r²SCAN+rVV10 gives the anti-K2NiF4-type Sr₄P₂O (101) surface (terminated by half a layer of SrO over Sr) a surface LUMO depth below the bulk conduction band minimum of 0.38 eV and an azimuthally averaged tensile surface stress of 0.4 N/m.
r²SCAN with HSE06 band edges predicts that Fe on Hf's site in Cu2HfTe2Se (C2/m) (remark: further charges may be stable) has a number of unpaired electrons (q = -1) of 5 and a number of unpaired electrons (q = -2) of 4.
DFT-r2SCAN predicts that the Ni₃Hf (0001) surface (R3̄m) (terminated by Hf over 3 Ni) has a workfunction of 4.59 eV.
DFT-r2SCAN gives the RuBiO₄ (301) surface (C2/c) (terminated by RuBiO4 over RuBiO4) a surface relaxation Δz of the outer Bi atoms (relative to the slab center, outward positive) of -0.43 Å and a surface relaxation Δz of the outer Ru atoms (relative to the slab center, outward positive) of -0.11 Å.
r²SCAN+rVV10 gives a self-trapped hole in C13H8AgF3N2O3S2 (P-1) a trapping energy of 0.36 eV, a level position above the VBM of 0.83 eV, a lattice deformation energy of 0.47 eV and a hopping energy barrier E_hop of 0.20 eV.
r²SCAN+U gives a random alloy of Ca₀.₃₇₅Y₀.₆₂₅VO₃ (Pnma) a cell volume per atom of 11.1 A^3/atom.
r²SCAN+rVV10 predicts that Ba8Rh3Pt (R-3m) has a layer strain upon isolation from the bulk of -0.7 %, a layer-to-layer distance in the crystal of 7.02 Å and a d_min (interlayer, atom to atom) of 4.62 Å.
DFT-HSE06 predicts that an interstitial N atom paired with O-site S in m-hafnium dioxide (remark: S_O–N_i(+5) can rearrange into a lower defect; S_O–N_i(+5) may not be converged; S_O–N_i(+3) can rearrange into a lower defect; S_O–N_i can rearrange into a lower defect; a level of S_O–N_i may be missing) has a transition level ε(+5/+3) measured from the VBM of 1.14 eV and a transition level ε(+5/+3) measured down from the CBM of 4.54 eV.
r²SCAN+rVV10 gives the MnCuTe₄ (100) surface (P2/m) (terminated by Te over Te and CuMn) an azimuthally averaged tensile surface stress of 0.7 N/m.
r²SCAN+U predicts that the Mn₂DyO₅ (010) surface (Pbam) (terminated by Mn over O and, on the other side, terminated by Dy over 2 O) has an avg. surface energy γ_s of 1.77 J/m², a surface LUMO depth below the bulk conduction band minimum of 0.98 eV and an average isotropic surface stress (positive = tensile) of 0.7 N/m.
r²SCAN+rVV10 with HSE06 band edges gives Cd vacancy in CsCdBr3 (P63/mmc) (in the growth that favours it most) (remark: further charges may be stable) a formation energy at the VBM for charge state +2 of 2.13 eV, a formation energy at the VBM for charge state 0 of 3.06 eV, a formation energy at the VBM for charge state -1 of 3.46 eV and a formation energy at the VBM for charge state -2 of 5.33 eV.
DFT-r2SCAN predicts that migration of the Ca_Al–v_Al pair in aluminium arsenide (q = -4) (remark: The guest and the vacancy have formal charges of one sign, so they may repel, and be kept together only by the definition; In r2SCAN a form with the empty site further from the guest, or the host further rearranged, lies up to 0.1 eV below the lowest compact form; The r2SCAN search in 216 sites also met a path whose top is at only about 1.5 eV) has an energy barrier for three-dimensional migration of 1.88 eV.